Simulation summary

G0W0 from r2SCAN gives RhAsSe (P213, #198) a lowest direct E_g^QP (G0W0 from r2SCAN) of 1.92 eV and an energy of the minimum direct gap above E_g in r²SCAN-based G₀W₀ of 0.37 eV.